Computed values

When C15 ScIr2 [Fd-3m] is calculated with r2SCAN, the net magnetic moment μ is 0.00 μB per atom.
When TiSi2O6 [Fdd2] is calculated with r2SCAN, the net magnetic moment μ is 0.00 μB per atom.
We ran r2SCAN+rVV10 on Hf7O11N2 [P1, #1] and found that its net magnetic moment μ is 0.00 μB per atom.
We ran r2SCAN on CaBe(CO3)2 [P-4, #81] and found that its net magnetic moment μ is 0.00 μB per atom.